Compound & Space group & Case & Theory & Remark & Result \\
\hline
triclinic PbY$_{2}$Te$_{4}$ & P$\bar{1}$, No. 2 & neutral Te-site vacancy (5-fold site), 35-atom cell, from the pure elements & MACE-MPA-0+D3(BJ) (machine-learned potential) & - & formation energy 2.73 eV \\
RuIr2Co & I-4m2 & - & r2SCAN & - & density of states within about 0.4 eV of the Fermi level 1.194 states/eV per atom \\
(11$\bar{2}$0) hexagonal TlY$_{2}$RbS$_{4}$ surface & P$\bar{6}$m2, No. 187 & 4.0 Å film & r²SCAN+SOC & doubtful: it includes the strain energy of another functional's geometry & surface energy 0.52 J/m² \\
orthorhombic Co$_{4}$Fe$_{2}$SiGe$_{3}$ & Pmm2, No. 25 & - & PBEsol & - & formation energy -0.27 eV per atom \\
MnMg$_{2}$Cl$_{6}$ & - & neutral Cl-site vacancy (next to 1 Mg and 2 Mn) in a sheet, 27-atom cell & HISS & - & electron affinity 3.11 eV \\
HgGeS & - & (11-20) film, about 9 Å thick & r2SCAN & - & ionization energy 5.02 eV \\
Pd6Ga8Al & R-3 & - & r²SCAN+SOC & doubtful: it includes the strain energy of another functional's geometry & formation energy -0.57 eV per atom \\
monoclinic BiSBr & P2$_{1}$/m, No. 11 & sheet, 5 layers & rVV10 & - & electron effective mass 0.23 electron masses \\